{"formula": "AsCs2PZr", "sg": "Immm", "xc": "GGA-PBE", "volume [Å³/atom]": 41.4}